InMnTi2 (space group P4/mmm, no. 123) | r2SCAN | enthalpy of formation: -0.19 eV atom⁻¹
SiCO4 (space group I-4m2, no. 119) | r2SCAN+rVV10 | enthalpy of formation: -2.01 eV atom⁻¹
monoclinic Ga2S3 (space group Cc, no. 9) | r2SCAN | enthalpy of formation: -0.81 eV atom⁻¹ [lab value: formation enthalpy = -122.8 kcal/mol (298 K)]
Ni2SiO5 (space group C2/m) | HSE06 | enthalpy of formation: -1.66 eV atom⁻¹
Ir4HfBi3O14 (space group R-3m, no. 166) | r2SCAN | enthalpy of formation: -1.40 eV atom⁻¹
Co2Mn3Ge5 (space group C2, no. 5) | r2SCAN | enthalpy of formation: -0.02 eV atom⁻¹
ThTe2 (space group P-62m) | r2SCAN+rVV10 | enthalpy of formation: -1.42 eV atom⁻¹
Lu3O4 (space group P2_1/c, no. 14) | r2SCAN | enthalpy of formation: -3.61 eV atom⁻¹
AlC3N5 (space group Pmma, no. 51) | r2SCAN+rVV10 | enthalpy of formation: -0.10 eV atom⁻¹
Sn2NbSiS6 (space group P1) | r2SCAN+rVV10 | enthalpy of formation: -0.70 eV atom⁻¹
Tc4Cu3SrO12 (space group Im-3, no. 204) | r2SCAN+U | enthalpy of formation: -1.69 eV atom⁻¹
rock-salt PbPo | r2SCAN+rVV10 | enthalpy of formation: -0.33 eV atom⁻¹
Hf2CdB3 (space group R-3m) | r2SCAN | enthalpy of formation: -0.82 eV atom⁻¹
Ca8SnO10 (space group Pmma), no spin | r2SCAN | enthalpy of formation: -3.00 eV atom⁻¹
RuIn2LiO6 (space group R3, no. 146) | r2SCAN | enthalpy of formation: -1.59 eV atom⁻¹
Mn8DySi (space group Cmcm, no. 63) | r2SCAN | enthalpy of formation: -0.17 eV atom⁻¹
2H-WTe2 (space group P6_3/mmc, no. 194) | r2SCAN+rVV10 | enthalpy of formation: -0.08 eV atom⁻¹ [lab value: WTe2 (Pmn21): formation enthalpy = -0.131 eV/atom (single crystal, 298.15 K, fluorine combustion calorimetry)]
Os2MgO6 (space group C2/m, no. 12) | r2SCAN | enthalpy of formation: -1.52 eV atom⁻¹
CuAs2O6 (space group C2/m, no. 12) | r2SCAN+U | enthalpy of formation: -1.27 eV atom⁻¹
CuSr4O5 (space group I-4, no. 82) | r2SCAN | enthalpy of formation: -2.53 eV atom⁻¹
PtSiO4 (space group Cmcm, no. 63) | r2SCAN | enthalpy of formation: -1.58 eV atom⁻¹
TiAgO2 (space group P6_3/mmc, no. 194) | r2SCAN+U | enthalpy of formation: -2.19 eV atom⁻¹
FeMnSi (space group Pnma, no. 62), no spin | r2SCAN | enthalpy of formation: 0.13 eV atom⁻¹
HfN2 (space group I4/mcm, no. 140) | r2SCAN | enthalpy of formation: -0.97 eV atom⁻¹
Tl2NiGeO5 (space group P1) | r2SCAN+U | enthalpy of formation: -1.27 eV atom⁻¹
Mg2Ga2O5 (space group C2/m) | r2SCAN | enthalpy of formation: -2.47 eV atom⁻¹
MoMnN (space group Pmn2_1, no. 31) | PBEsol | enthalpy of formation: -0.34 eV atom⁻¹
Ti2CuSn (space group Cmmm) | r2SCAN | enthalpy of formation: -0.17 eV atom⁻¹
Fe5CoGaGe (space group P4/mmm) | r2SCAN | enthalpy of formation: -0.10 eV atom⁻¹
Sc4Si (space group C2/c, no. 15) | r2SCAN | enthalpy of formation: -0.38 eV atom⁻¹
Mn2GaSi (space group C2/m) | r2SCAN | enthalpy of formation: -0.13 eV atom⁻¹
VNbSrNaO6 (space group I4_122, no. 98) | r2SCAN | enthalpy of formation: -2.85 eV atom⁻¹